Al4CuCo2Ru in I4/mmm, tetragonal, (100)-oriented surface, 3.9 Å thick film | HSE03 (remark: doubtful: it includes the strain energy of another functional's geometry) | surface formation energy: 1.54 J/m2